According to DFT-r2SCAN, Sc2MoO6 in #7 has an average volume per atom of 11.2 Å³ per atom.
According to r2SCAN+U, Mo8O21 in #7 has a site magnetic moment (max.) of 0.93 μB, a magnetization of 0.00 T and an energy change from FM to the most stable non-FM ordering of -4 meV per magnetic atom.
According to DFT-PBEsol, the (101) surface of Be2Sb2O7 in P-1 has a surface energy of 1.03 J/m^2.
At the r2SCAN+rVV10 level, BNO4 in #14 shows a magnetic moment per atom of 0.00 μ_B/atom.